Relaxed structures from a DFT study of a Si vacancy near the interface of Si2N2O on Si(001)

They can include metastable forms and reference structures, such as a clean host or a free molecule. Learned potentials proposed many of the starting structures, and made any amorphous part.

A periodic cell (H8N50O25Si160), relaxed in r2SCAN:
243
Lattice="11.5491 0 0 0 11.5491 0 -0.0578 0.2343 28.0609" pbc="T T T"
O 7.347 7.471 0.092
N 11.332 0.238 0.159
N 3.51 3.328 0.358
Si 9.498 3.915 0.728
Si 6.545 11.492 0.672
Si 1.391 0.336 0.882
Si 5.11 3.7 0.928
Si 5.894 7.625 0.87
Si 1.385 7.771 0.921
Si 9.71 0.105 0.981
Si 10.503 7.804 0.991
Si 2.089 4.025 1.144
Si 1.935 9.816 2.031
Si 5.85 1.818 2.114
Si 9.663 5.865 2.084
Si 5.997 9.642 2.1
Si 5.625 5.705 2.2
Si 9.792 9.679 2.239
Si 9.557 2.064 2.255
Si 1.704 2.082 2.412
Si 1.97 5.982 2.368
Si 3.94 9.759 3.377
Si 3.846 1.919 3.491
Si 7.702 5.808 3.456
Si 7.671 1.992 3.607
Si 11.523 5.767 3.595
Si 7.838 9.614 3.566
Si 0.134 9.752 3.603
Si 11.399 2.039 3.747
Si 3.872 5.928 3.702
Si 3.893 0.043 4.887
Si 3.898 3.881 4.881
Si 7.754 3.94 4.921
Si 7.782 7.699 4.914
Si 0.053 7.764 4.895
Si 3.934 7.898 4.919
Si 7.772 11.574 4.916
Si 0.026 0.069 5.012
Si -0.003 3.944 5.053
Si 1.993 0.062 6.294
Si 5.833 0.052 6.253
Si 1.998 3.892 6.282
Si 5.821 3.941 6.257
Si 9.716 7.745 6.314
Si 1.98 7.782 6.259
Si 5.869 7.798 6.272
Si 9.639 3.941 6.374
Si 9.659 11.585 6.351
Si 5.865 2.002 7.601
Si 2.017 5.836 7.612
Si 5.848 5.861 7.629
Si 1.974 9.684 7.65
Si 5.878 9.7 7.642
Si 2.017 1.985 7.65
Si 9.698 1.983 7.689
Si 9.732 5.851 7.737
Si 9.703 9.667 7.712
Si 0.107 1.984 9.032
Si 3.954 2.004 8.973
Si 7.766 1.997 9.012
Si 7.77 5.849 9.025
Si 3.92 5.865 8.972
Si 3.934 9.651 8.957
Si 7.773 9.695 9.047
Si 0.16 5.799 9.08
Si 0.106 9.71 9.085
Si 3.957 3.951 10.314
Si 4 11.587 10.26
Si 7.836 0.091 10.383
Si 7.827 3.911 10.385
Si 0.145 7.755 10.413
Si 3.898 7.758 10.366
Si 7.725 7.76 10.388
Si 0.186 0.118 10.461
Si 0.178 3.843 10.478
Si 5.865 3.904 11.671
Si 5.785 7.692 11.745
Si 9.703 7.724 11.656
Si 5.877 11.585 11.662
Si 9.763 0.124 11.763
Si 2.22 0.163 11.76
Si 2.161 3.862 11.841
Si 9.747 3.869 11.793
Si 2.054 7.836 11.841
Si 5.596 1.972 12.963
Si 5.808 9.656 13.015
Si 9.753 9.659 12.954
Si 3.058 1.969 13.105
Si 1.97 5.848 13.131
Si 5.755 5.752 13.124
Si 9.62 5.845 13.066
Si 2.172 9.863 13.19
Si 9.729 1.982 13.252
Si 7.792 9.51 14.203
Si 0.103 9.87 14.313
Si -0.03 5.983 14.41
Si 7.606 1.913 14.474
Si 3.832 5.689 14.541
Si 7.693 5.73 14.451
Si 4.102 9.776 14.661
Si 11.488 2.09 15.018
Si 2.358 1.794 15.328
Si 7.531 11.337 15.566
Si 7.618 7.695 15.716
Si -0.017 8.014 15.68
Si 3.801 7.71 15.752
Si 7.686 3.849 15.895
Si 11.397 4.273 15.978
Si 11.187 11.471 15.981
Si 3.515 3.89 16.117
Si 5.643 10.539 16.676
Si 9.545 8.179 16.934
Si 1.846 7.907 17.094
Si 5.657 8.072 17.061
Si 5.706 3.595 17.171
Si 9.182 11.068 17.186
Si 1.508 11.195 17.32
Si 9.567 4.425 17.388
Si 1.684 4.719 17.399
O 9.216 0.979 17.983
N 1.875 9.544 17.964
N 1.629 6.377 18.082
N 9.015 9.544 18.063
N 5.968 2.125 18.196
H 10.004 3.335 18.29
Si 9.691 6.559 18.521
O 5.305 7.234 18.463
Si 6.018 0.425 18.608
O 1.398 3.555 18.554
N 6.16 4.622 18.573
N 1.786 0.678 18.656
N 8.178 7.138 19.119
Si 6.528 3.195 19.442
Si 5.435 5.926 19.423
Si 8.752 1.435 19.453
Si 1.63 2.241 19.453
Si 8.216 8.828 19.488
N 4.752 11.177 19.545
Si 3.226 0.346 19.707
Si 1.043 6.59 19.722
N 10.94 7.043 19.696
Si 1.605 9.483 19.688
N 7.389 0.438 19.797
N 8.13 2.988 19.917
H 7.821 6.654 19.937
O 6.731 9.373 19.914
N 3.283 2.05 19.956
N 4.031 5.122 20.009
O 0.014 9.66 19.987
O 10.03 1.174 20.423
N 2.043 7.943 20.353
N 2.455 10.645 20.628
Si 4.037 3.403 20.661
Si 10.78 8.428 20.728
Si 5.419 9.994 20.716
O 5.623 3.069 20.802
N 1.269 5.337 20.813
O 6.207 6.421 20.835
N 9.16 8.803 20.944
N 0.716 2.504 20.96
Si 2.933 5.467 21.259
N 4.667 8.565 21.415
Si 7.4 0.314 21.534
Si 10.741 2.08 21.576
Si 8.317 3.259 21.632
O 9.927 3.503 21.752
Si 1.261 3.914 21.804
Si 3.021 8.131 21.819
N 2.979 3.866 21.877
N 5.928 11.128 21.946
H 7.569 4.426 22.077
Si 5.852 7.429 22.092
O 11.477 8.259 22.192
Si 2.36 10.784 22.302
N 8.613 10.975 22.325
N 7.943 1.757 22.434
N 3.002 6.582 22.527
Si 8.614 9.293 22.486
N 7.102 8.466 22.736
O 3.54 0.192 22.756
O 1 11.418 22.848
N 2.558 9.265 23.001
Si 5.077 0.326 23.206
N 10.667 1.429 23.193
Si 9.046 0.721 23.38
N 5.112 2.04 23.354
H 5.993 2.535 23.397
N 0.748 4.266 23.453
N 5.338 6.376 23.461
H 6.708 8.799 23.617
O 7.912 6.068 23.844
Si 11.06 8.108 23.756
Si 0.741 1.1 23.871
N 10.506 6.524 23.937
N 9.676 9.143 23.917
N 2.14 2.13 23.954
Si 3.734 5.972 23.996
Si 3.823 2.603 24.285
N 3.45 4.313 24.434
Si 11.284 5.129 24.443
Si 6.495 5.977 24.602
Si 1.846 3.679 24.673
Si 2.176 9.377 24.662
Si 9.173 5.962 24.807
N 5.393 11.37 24.8
N 0.845 8.245 24.86
N 8.476 11.591 24.899
N 9.839 4.378 25.022
H 1.785 10.725 24.956
H 5.249 10.416 25.106
O 6.537 4.483 25.23
Si 9.159 10.06 25.28
O 0.521 0.724 25.433
N 3.181 6.795 25.409
O 3.444 9.303 25.749
O 6.402 7.134 25.756
N 0.646 5.552 25.885
Si 1.485 7.005 25.882
N 4.104 2.076 25.95
Si 5.402 0.983 26.063
N 6.842 1.974 26.146
O 8.031 9.219 26.113
O 8.884 6.712 26.22
N 9.773 1.758 26.325
N 1.617 3.252 26.345
O 10.368 10.511 26.282
Si 8.238 1.002 26.369
Si 9.742 3.452 26.449
Si 10.951 0.492 26.541
Si 6.863 3.64 26.605
Si 7.667 7.723 26.591
Si 3.541 7.945 26.656
Si 2.935 2.441 27.139
Si 0.788 4.433 27.268
N 8.356 3.896 27.38
N 1.98 7.681 27.396
O 5.447 11.668 27.456
O 5.768 4.259 27.578
H 10.051 8.161 27.635
N 10.779 3.991 27.694
O 4.702 8.01 27.746
O 2.406 1.015 27.772
N 8.142 0.301 28.004

A periodic cell (H8N50O25Si160, charge -1, net moment 1 μB), relaxed in r2SCAN:
243
Lattice="11.5491 0 0 0 11.5491 0 -0.0578 0.2343 28.0609" pbc="T T T"
O 7.356 7.463 0.101
N 11.318 0.23 0.175
N 3.495 3.322 0.36
Si 9.487 3.912 0.729
Si 6.531 11.48 0.674
Si 1.375 0.326 0.896
Si 5.095 3.692 0.918
Si 5.896 7.618 0.873
Si 1.358 7.759 0.916
Si 9.692 0.094 0.991
Si 10.47 7.801 0.996
Si 2.071 4.012 1.145
Si 1.891 9.802 2.036
Si 5.809 1.804 2.1
Si 9.613 5.867 2.087
Si 5.954 9.64 2.088
Si 5.579 5.696 2.182
Si 9.518 2.058 2.255
Si 9.747 9.668 2.254
Si 1.666 2.076 2.415
Si 1.916 5.969 2.366
Si 7.627 5.805 3.446
Si 3.894 9.753 3.367
Si 3.804 1.91 3.482
Si 7.612 1.984 3.59
Si 11.469 5.764 3.597
Si 7.767 9.615 3.564
Si 0.088 9.74 3.612
Si 11.354 2.033 3.745
Si 3.822 5.917 3.684
Si 3.828 3.873 4.865
Si 7.653 3.93 4.897
Si 7.645 7.7 4.9
Si 11.532 7.756 4.908
Si 3.864 7.89 4.892
Si 3.822 11.585 4.879
Si 7.678 11.574 4.907
Si 11.502 0.063 5.013
Si 11.468 3.939 5.05
Si 9.578 7.743 6.247
Si 1.921 0.059 6.29
Si 5.741 0.052 6.262
Si 1.925 3.885 6.266
Si 5.728 3.931 6.258
Si 9.527 3.928 6.327
Si 1.938 7.777 6.253
Si 5.737 7.795 6.306
Si 9.559 11.581 6.322
Si 1.917 1.985 7.644
Si 5.741 2.002 7.616
Si 9.559 1.982 7.647
Si 1.956 5.825 7.596
Si 9.555 5.856 7.645
Si 9.546 9.644 7.647
Si 1.91 9.68 7.645
Si 5.708 5.834 7.651
Si 5.73 9.715 7.674
Si -0.009 5.843 8.894
Si 3.828 2.013 9.01
Si 7.643 1.993 9.007
Si 11.512 1.989 8.962
Si 7.641 5.832 9.013
Si 11.512 9.646 8.95
Si 7.641 9.681 9.035
Si 3.805 5.785 9.057
Si 3.81 9.729 9.065
Si 11.499 3.959 10.269
Si -0.002 7.715 10.3
Si 3.826 7.744 10.349
Si 11.508 11.579 10.269
Si 3.815 0.155 10.435
Si 7.62 3.902 10.389
Si 7.638 7.742 10.376
Si 7.62 11.627 10.364
Si 3.792 3.856 10.481
Si 9.627 7.719 11.645
Si 9.598 11.616 11.62
Si 1.809 0.178 11.721
Si 9.61 3.909 11.668
Si 5.715 7.675 11.742
Si 1.905 7.766 11.689
Si 5.755 0.145 11.805
Si 5.749 3.779 11.835
Si 1.758 3.909 11.762
Si 9.667 9.671 12.936
Si 0.974 2.036 13.024
Si 9.989 1.964 12.958
Si 5.721 9.656 12.977
Si 1.918 9.755 12.956
Si 5.717 5.732 13.139
Si 9.582 5.83 13.053
Si 1.885 5.866 13.091
Si 5.846 1.95 13.36
Si 7.707 9.513 14.19
Si 3.801 9.663 14.335
Si 0.041 9.919 14.303
Si 8.015 1.912 14.433
Si 11.495 6.038 14.404
Si 3.779 5.67 14.516
Si 7.681 5.721 14.465
Si 1.213 2.284 15.346
Si 7.795 11.356 15.555
Si 3.783 7.73 15.703
Si 7.646 7.706 15.711
Si 0.015 8.067 15.69
Si 7.833 3.814 15.886
Si 0.064 4.3 15.943
Si 3.907 11.352 15.938
Si 0.097 11.597 16.001
Si 3.523 3.831 16.089
Si 9.586 8.223 16.916
Si 5.962 10.64 16.862
Si 5.688 8.126 17.022
Si 5.801 3.528 17.145
Si 1.897 7.883 17.133
Si 9.466 11.131 17.167
Si 9.73 4.404 17.342
Si 1.94 11.062 17.297
Si 1.802 4.746 17.443
O 9.294 1.013 17.998
N 1.979 9.427 18.05
N 1.725 6.383 18.136
N 9.143 9.6 18.061
N 6.07 2.119 18.246
H 10.109 3.353 18.311
O 5.337 7.241 18.409
N 6.218 4.625 18.541
Si 9.785 6.585 18.481
N 1.967 0.654 18.63
O 1.484 3.542 18.566
Si 6.177 0.432 18.706
N 8.268 7.168 19.089
Si 1.742 2.207 19.435
Si 5.488 5.939 19.382
Si 8.847 1.455 19.477
Si 6.613 3.231 19.452
Si 8.315 8.862 19.474
N 4.866 11.185 19.592
Si 3.341 0.349 19.733
N 11.014 7.064 19.691
Si 1.68 9.467 19.734
Si 1.11 6.597 19.755
N 7.512 0.455 19.874
N 8.217 3.012 19.939
H 7.896 6.69 19.905
O 6.822 9.373 19.942
N 3.384 2.054 19.997
N 4.095 5.139 20.014
O 0.096 9.683 20.048
O 10.119 1.176 20.445
N 2.095 7.934 20.424
N 2.548 10.642 20.649
Si 4.121 3.422 20.676
Si 10.85 8.436 20.739
Si 5.511 9.994 20.746
O 5.716 3.122 20.825
N 1.332 5.327 20.827
O 6.269 6.441 20.799
N 9.231 8.815 20.949
N 0.813 2.482 20.964
Si 2.997 5.48 21.268
N 4.734 8.571 21.441
Si 7.487 0.33 21.586
Si 10.838 2.078 21.59
Si 8.409 3.267 21.654
O 10.022 3.5 21.771
Si 1.344 3.9 21.802
N 3.062 3.882 21.897
Si 3.086 8.135 21.856
N 6.016 11.131 21.986
H 7.673 4.439 22.104
Si 5.917 7.421 22.081
O -0.027 8.24 22.212
Si 2.43 10.787 22.317
N 8.698 10.978 22.356
N 8.026 1.773 22.477
Si 8.677 9.293 22.489
N 3.051 6.582 22.553
N 7.172 8.45 22.736
O 3.606 0.202 22.769
O 1.067 11.411 22.872
N 2.622 9.273 23.035
Si 5.14 0.327 23.225
N 10.74 1.43 23.214
Si 9.123 0.726 23.409
N 5.173 2.04 23.392
H 6.046 2.547 23.425
N 0.801 4.256 23.452
N 5.388 6.364 23.455
H 6.782 8.763 23.627
Si 11.096 8.09 23.766
Si 0.797 1.091 23.894
O 7.953 6.056 23.86
N 10.54 6.507 23.944
N 9.718 9.126 23.934
N 2.189 2.125 23.969
Si 3.781 5.967 24.008
Si 3.866 2.601 24.302
Si 11.319 5.107 24.433
N 3.492 4.31 24.464
Si 6.532 5.96 24.604
Si 1.884 3.675 24.683
Si 2.196 9.375 24.681
Si 9.213 5.95 24.822
N 5.423 11.354 24.819
N 0.877 8.229 24.869
N 8.513 11.58 24.913
N 9.872 4.361 25.024
H 1.779 10.709 24.993
H 5.253 10.403 25.12
O 6.555 4.463 25.225
Si 9.189 10.045 25.29
N 3.215 6.79 25.42
O 0.546 0.724 25.458
O 6.435 7.109 25.765
O 3.453 9.306 25.778
N 0.673 5.535 25.883
Si 1.514 6.985 25.884
N 4.114 2.062 25.971
Si 5.41 0.968 26.074
O 8.058 9.201 26.118
N 6.851 1.956 26.156
O 8.917 6.697 26.236
N 9.781 1.749 26.337
N 1.62 3.234 26.347
O 10.397 10.496 26.293
Si 8.247 0.987 26.377
Si 9.753 3.443 26.453
Si 10.963 0.484 26.552
Si 6.868 3.624 26.603
Si 7.693 7.707 26.603
Si 3.551 7.941 26.668
Si 2.931 2.423 27.148
Si 0.791 4.42 27.268
N 8.359 3.892 27.371
N 1.99 7.662 27.405
O 5.438 11.647 27.46
O 5.765 4.239 27.571
H 10.017 8.178 27.642
N 10.778 3.992 27.703
O 4.722 8.01 27.74
O 2.397 1.002 27.788
N 8.133 0.285 28.008

A periodic cell (H8N50O25Si160, charge -2, net moment 2 μB), relaxed in r2SCAN:
243
Lattice="11.5491 0 0 0 11.5491 0 -0.0578 0.2343 28.0609" pbc="T T T"
O 7.343 7.466 0.082
N 11.33 0.219 0.156
N 3.506 3.322 0.351
Si 9.5 3.901 0.724
Si 6.54 11.482 0.671
Si 1.386 0.323 0.887
Si 5.105 3.688 0.927
Si 5.885 7.62 0.858
Si 1.372 7.755 0.904
Si 9.705 0.088 0.98
Si 10.484 7.793 0.996
Si 2.08 4.01 1.137
Si 1.907 9.798 2.038
Si 5.827 1.804 2.116
Si 9.634 5.857 2.091
Si 5.969 9.634 2.096
Si 5.595 5.701 2.192
Si 9.537 2.05 2.255
Si 9.766 9.666 2.253
Si 1.68 2.073 2.413
Si 1.935 5.968 2.365
Si 3.908 9.747 3.385
Si 3.817 1.909 3.497
Si 7.657 5.8 3.464
Si 7.641 1.98 3.607
Si 11.49 5.766 3.609
Si 7.795 9.606 3.575
Si 0.103 9.739 3.621
Si 3.837 5.917 3.7
Si 11.373 2.032 3.752
Si 3.85 3.872 4.889
Si 7.697 3.925 4.927
Si 7.701 7.695 4.93
Si 0.002 7.758 4.931
Si 3.883 7.886 4.928
Si 3.843 11.583 4.897
Si 7.715 11.568 4.928
Si 11.527 0.064 5.026
Si 11.495 3.938 5.064
Si 1.942 0.057 6.314
Si 1.944 3.884 6.297
Si 5.762 3.923 6.276
Si 9.627 7.741 6.322
Si 1.943 7.779 6.291
Si 5.786 7.792 6.318
Si 5.773 11.595 6.274
Si 9.577 3.926 6.377
Si 9.598 11.582 6.359
Si 5.781 1.991 7.637
Si 1.963 5.821 7.638
Si 1.944 1.981 7.676
Si 9.621 1.975 7.706
Si 5.757 5.832 7.663
Si 9.622 5.84 7.731
Si 1.927 9.687 7.685
Si 5.781 9.711 7.689
Si 9.608 9.665 7.72
Si 3.864 1.99 9.027
Si 7.684 1.991 9.039
Si 0.053 5.814 9.036
Si 3.845 5.816 9.045
Si 0.026 1.948 9.054
Si 7.673 5.841 9.059
Si 0.017 9.678 9.064
Si 3.854 9.7 9.059
Si 7.683 9.713 9.08
Si 3.87 0.104 10.421
Si 7.691 0.107 10.439
Si 0.016 3.879 10.41
Si 3.83 3.887 10.429
Si 7.671 3.898 10.43
Si 0.083 7.737 10.406
Si 3.863 7.744 10.382
Si 7.656 7.769 10.404
Si 0.088 11.59 10.463
Si 9.646 7.744 11.657
Si 9.662 11.624 11.742
Si 1.905 3.857 11.829
Si 5.739 3.888 11.813
Si 9.629 3.885 11.772
Si 2.004 7.808 11.814
Si 5.744 7.812 11.78
Si 5.77 11.606 11.813
Si 2.025 11.533 11.892
Si 9.68 9.651 13
Si 1.936 5.84 13.109
Si 5.724 5.844 13.115
Si 9.581 5.858 13.059
Si 5.73 1.99 13.241
Si 9.677 1.965 13.177
Si 5.45 9.708 13.153
Si 1.916 1.945 13.26
Si 2.377 9.621 13.35
Si 7.599 9.547 14.103
Si 0.156 9.795 14.239
Si 11.502 5.99 14.386
Si 7.743 1.927 14.515
Si 7.666 5.783 14.451
Si 3.829 5.88 14.529
Si -0.012 2.009 14.689
Si 3.8 1.973 14.707
Si 3.601 8.017 15.496
Si 7.653 11.34 15.549
Si 7.525 7.778 15.67
Si 11.493 8.005 15.667
Si 0.005 4.173 15.832
Si 3.76 11.416 15.845
Si 7.82 3.886 15.878
Si 11.434 11.443 15.912
Si 3.805 4.028 16.056
Si 5.796 10.68 16.795
Si 5.507 8.187 16.92
Si 9.49 8.209 16.857
Si 1.848 7.851 17.038
Si 9.351 11.101 17.128
Si 5.881 3.67 17.182
Si 1.817 11.088 17.218
Si 9.736 4.409 17.299
Si 1.8 4.638 17.307
O 9.285 0.996 17.974
N 1.676 6.286 18.02
N 1.9 9.44 17.968
N 9.07 9.577 18.032
N 6.068 2.192 18.234
H 10.066 3.351 18.281
O 5.242 7.256 18.327
Si 9.743 6.579 18.42
O 1.486 3.503 18.485
N 1.916 0.648 18.583
N 6.281 4.693 18.593
Si 6.133 0.479 18.65
N 8.239 7.135 19.082
Si 5.456 5.991 19.345
Si 8.828 1.45 19.445
Si 1.714 2.193 19.391
Si 8.274 8.835 19.442
Si 6.616 3.265 19.47
Si 1.09 6.549 19.649
N 11 7.052 19.612
N 4.845 11.206 19.568
Si 3.304 0.336 19.671
Si 1.646 9.452 19.658
N 7.477 0.467 19.835
N 8.216 3.008 19.941
H 7.909 6.654 19.912
O 6.794 9.369 19.921
N 3.354 2.041 19.953
N 4.076 5.136 19.961
O 0.072 9.664 20.029
N 2.085 7.905 20.326
O 10.094 1.167 20.427
Si 4.095 3.415 20.625
N 2.517 10.625 20.591
Si 10.828 8.401 20.689
Si 5.487 10.011 20.709
O 5.688 3.127 20.819
N 1.306 5.317 20.776
O 6.213 6.488 20.773
N 0.789 2.482 20.923
N 9.21 8.789 20.916
Si 2.973 5.473 21.211
N 4.701 8.599 21.419
Si 7.472 0.33 21.548
Si 10.824 2.066 21.565
Si 8.408 3.259 21.648
O 10.019 3.492 21.771
Si 1.321 3.9 21.759
Si 3.051 8.125 21.783
N 3.038 3.878 21.85
N 6.006 11.13 21.96
H 7.668 4.43 22.098
Si 5.883 7.45 22.062
O 11.498 8.18 22.165
Si 2.406 10.771 22.259
N 8.685 10.972 22.32
N 8.013 1.765 22.462
N 3.041 6.576 22.497
Si 8.664 9.287 22.451
N 7.154 8.455 22.721
O 1.058 11.419 22.824
O 3.594 11.701 22.753
N 2.559 9.248 22.969
Si 5.127 0.309 23.202
N 10.73 1.418 23.193
Si 9.111 0.714 23.381
N 5.157 2.022 23.366
H 6.029 2.532 23.353
N 0.793 4.254 23.426
N 5.371 6.377 23.438
H 6.782 8.765 23.62
Si 11.081 8.067 23.724
O 7.938 6.048 23.849
Si 0.792 1.082 23.866
N 2.187 2.116 23.946
N 10.52 6.49 23.93
N 9.715 9.12 23.895
Si 3.763 5.966 23.963
Si 3.863 2.596 24.279
N 3.487 4.306 24.422
Si 11.307 5.094 24.416
Si 6.513 5.967 24.589
Si 2.178 9.352 24.624
Si 1.881 3.669 24.651
Si 9.197 5.932 24.811
N 0.861 8.209 24.832
N 5.417 11.351 24.804
H 1.761 10.685 24.94
N 8.513 11.569 24.891
N 9.862 4.345 25.013
H 5.232 10.404 25.11
O 6.54 4.476 25.229
Si 9.197 10.035 25.259
O 0.552 0.716 25.433
N 3.198 6.777 25.39
O 6.424 7.124 25.745
O 3.445 9.29 25.719
N 0.657 5.53 25.869
Si 1.5 6.979 25.861
N 4.121 2.067 25.952
Si 5.416 0.97 26.057
N 6.86 1.955 26.135
O 8.073 9.192 26.099
O 8.901 6.679 26.226
N 9.788 1.735 26.321
N 1.632 3.24 26.325
O 10.406 10.487 26.264
Si 8.253 0.977 26.359
Si 9.756 3.43 26.445
Si 10.972 0.473 26.532
Si 6.873 3.622 26.596
Si 7.688 7.705 26.586
Si 3.544 7.936 26.632
Si 2.941 2.429 27.133
Si 0.796 4.416 27.252
N 8.367 3.88 27.366
N 1.984 7.666 27.378
O 5.447 11.659 27.452
O 5.78 4.228 27.58
H 10.02 8.165 27.644
N 10.787 3.975 27.691
O 4.708 8.012 27.719
O 2.404 1.008 27.775
N 8.141 0.282 27.996

A periodic cell (H8N50O25Si160, charge -3, net moment 1 μB), relaxed in r2SCAN:
243
Lattice="11.5491 0 0 0 11.5491 0 -0.0578 0.2343 28.0609" pbc="T T T"
O 7.353 7.475 0.102
N 11.327 0.233 0.161
N 3.501 3.325 0.343
Si 9.492 3.912 0.73
Si 6.547 11.486 0.689
Si 1.382 0.328 0.893
Si 5.097 3.688 0.934
Si 5.894 7.624 0.882
Si 1.365 7.764 0.916
Si 9.701 0.102 0.985
Si 10.489 7.805 0.991
Si 2.084 4.017 1.142
Si 1.905 9.809 2.03
Si 5.821 1.804 2.109
Si 9.636 5.868 2.07
Si 5.965 9.645 2.098
Si 9.537 2.065 2.247
Si 5.605 5.699 2.19
Si 9.763 9.677 2.24
Si 1.682 2.082 2.41
Si 1.931 5.976 2.362
Si 7.668 5.819 3.438
Si 3.905 9.758 3.368
Si 3.817 1.926 3.486
Si 7.64 1.992 3.586
Si 11.481 5.779 3.59
Si 7.803 9.624 3.559
Si 0.099 9.752 3.606
Si 11.37 2.039 3.736
Si 3.838 5.929 3.687
Si 3.845 0.044 4.882
Si 3.846 3.885 4.875
Si 7.698 3.944 4.894
Si 7.726 7.71 4.906
Si -0.004 7.768 4.903
Si 3.878 7.901 4.909
Si 7.722 11.584 4.907
Si 11.525 0.076 5.01
Si 11.489 3.95 5.041
Si 5.782 0.063 6.246
Si 5.77 3.948 6.241
Si 1.94 0.073 6.293
Si 1.937 3.903 6.271
Si 9.566 3.943 6.346
Si 1.923 7.789 6.256
Si 5.803 7.81 6.255
Si 9.645 7.758 6.309
Si 9.6 11.598 6.344
Si 1.94 2.002 7.646
Si 5.797 2.015 7.593
Si 1.934 5.842 7.604
Si 5.783 5.873 7.598
Si 1.9 9.694 7.643
Si 5.803 9.709 7.628
Si 9.616 2.001 7.675
Si 9.629 5.848 7.703
Si 9.62 9.681 7.701
Si 3.857 5.872 8.937
Si 0.015 2.006 9.019
Si 3.88 2.032 8.964
Si 7.687 2.013 9.014
Si 0.039 5.786 9.035
Si 7.679 5.853 9.015
Si 3.859 9.682 8.95
Si 7.686 9.703 9.04
Si 0.017 9.722 9.071
Si 3.876 3.981 10.306
Si 0.016 7.732 10.348
Si 3.841 7.765 10.318
Si 3.883 11.624 10.262
Si 0.042 0.14 10.442
Si 7.724 0.098 10.375
Si 7.735 3.928 10.394
Si 7.662 7.764 10.383
Si 0.047 3.867 10.47
Si 2.062 0.203 11.73
Si 5.768 3.915 11.69
Si 5.716 7.729 11.725
Si 9.63 7.725 11.68
Si 1.939 7.779 11.699
Si 5.756 11.644 11.665
Si 9.623 0.159 11.764
Si 9.63 3.833 11.82
Si 2.047 3.907 11.793
Si 5.415 2.004 13.022
Si 5.672 9.702 12.986
Si 9.637 9.683 12.957
Si 1.917 9.772 12.956
Si 2.855 2.043 13.081
Si 5.731 5.794 13.113
Si 9.611 5.833 13.089
Si 1.939 5.879 13.105
Si 9.616 1.966 13.295
Si 7.655 9.57 14.198
Si 0.012 9.861 14.3
Si 7.529 1.946 14.425
Si -0.013 5.943 14.436
Si 3.75 9.755 14.376
Si 3.829 5.77 14.533
Si 7.669 5.777 14.462
Si 2.342 2.077 15.379
Si -0.012 8.004 15.644
Si 7.591 11.408 15.576
Si 3.751 7.808 15.715
Si 7.585 7.767 15.721
Si 0.192 4.066 15.779
Si 7.784 3.864 15.861
Si 11.46 11.537 15.928
Si 3.619 11.52 15.955
Si 3.675 3.985 16.153
Si 5.752 10.734 16.849
Si 9.561 8.244 16.884
Si 5.619 8.199 17.048
Si 1.833 7.872 17.119
Si 9.372 11.134 17.111
Si 5.845 3.643 17.187
Si 9.836 4.369 17.19
Si 1.729 11.024 17.292
Si 1.771 4.726 17.382
O 9.263 1.005 17.993
N 9.072 9.6 18.043
N 1.683 6.359 18.108
N 1.889 9.395 18.061
N 6.062 2.185 18.26
H 10.05 3.357 18.252
Si 9.765 6.57 18.414
O 5.296 7.28 18.433
O 1.475 3.549 18.547
N 1.881 0.635 18.637
N 6.257 4.686 18.604
Si 6.126 0.486 18.701
N 8.253 7.139 19.072
Si 1.699 2.204 19.405
Si 5.475 5.979 19.402
Si 8.277 8.839 19.447
Si 8.823 1.458 19.462
Si 6.61 3.266 19.482
N 4.832 11.213 19.614
Si 3.283 0.338 19.703
Si 1.083 6.578 19.724
N 10.989 7.052 19.659
Si 1.636 9.444 19.738
N 7.473 0.473 19.867
H 7.926 6.653 19.901
O 6.792 9.37 19.938
N 3.345 2.049 19.962
N 8.21 3.016 19.959
N 4.082 5.15 20.011
O 0.06 9.673 20.088
O 10.088 1.176 20.445
N 2.074 7.912 20.417
Si 4.09 3.417 20.645
N 2.519 10.623 20.64
Si 10.811 8.402 20.724
Si 5.486 10.006 20.737
O 5.683 3.125 20.835
N 1.307 5.326 20.823
O 6.25 6.468 20.824
N 9.191 8.781 20.939
N 0.786 2.484 20.951
Si 2.974 5.476 21.257
N 4.71 8.585 21.452
Si 7.474 0.329 21.574
Si 10.819 2.073 21.583
Si 8.4 3.26 21.667
O 10.011 3.496 21.794
Si 1.321 3.897 21.786
Si 3.062 8.124 21.844
N 3.038 3.873 21.878
N 6.011 11.123 21.99
H 7.658 4.427 22.125
Si 5.896 7.444 22.096
O 11.49 8.191 22.199
Si 2.415 10.772 22.304
N 8.692 10.974 22.338
N 8.011 1.765 22.484
N 3.04 6.572 22.548
Si 8.661 9.289 22.475
N 7.153 8.464 22.756
O 3.598 11.717 22.78
O 1.059 11.406 22.867
N 2.585 9.257 23.025
Si 5.133 0.311 23.226
N 10.731 1.419 23.208
Si 9.114 0.716 23.399
N 5.163 2.024 23.386
H 6.035 2.534 23.387
N 0.792 4.252 23.449
N 5.375 6.375 23.467
H 6.764 8.8 23.638
Si 11.083 8.076 23.757
Si 0.791 1.087 23.884
O 7.943 6.055 23.866
N 9.713 9.124 23.92
N 2.186 2.117 23.959
Si 3.77 5.962 24.001
N 10.526 6.497 23.953
Si 3.863 2.593 24.295
N 3.488 4.302 24.449
Si 11.311 5.1 24.436
Si 6.521 5.967 24.611
Si 1.88 3.667 24.671
Si 2.182 9.362 24.672
Si 9.202 5.938 24.829
N 5.419 11.347 24.825
N 0.864 8.216 24.864
N 8.508 11.57 24.903
N 9.864 4.351 25.022
H 1.763 10.693 24.994
H 5.227 10.402 25.132
O 6.543 4.471 25.234
Si 9.192 10.04 25.279
O 0.55 0.723 25.448
N 3.207 6.778 25.419
O 6.43 7.117 25.771
O 3.452 9.294 25.758
N 0.662 5.533 25.886
Si 1.507 6.98 25.886
N 4.116 2.059 25.963
Si 5.414 0.968 26.076
N 6.854 1.956 26.142
O 8.067 9.196 26.114
O 8.907 6.685 26.243
N 9.783 1.741 26.318
N 1.621 3.234 26.336
O 10.404 10.494 26.276
Si 8.248 0.982 26.368
Si 10.967 0.482 26.543
Si 9.753 3.433 26.451
Si 6.868 3.621 26.606
Si 7.693 7.708 26.608
Si 3.55 7.935 26.663
Si 2.935 2.427 27.142
Si 0.793 4.414 27.267
N 8.363 3.883 27.367
N 1.99 7.666 27.399
O 5.451 11.659 27.468
O 5.771 4.227 27.582
H 10.028 8.186 27.638
N 10.781 3.978 27.696
O 4.72 8.01 27.738
O 2.399 1.004 27.777
N 8.143 0.287 27.996
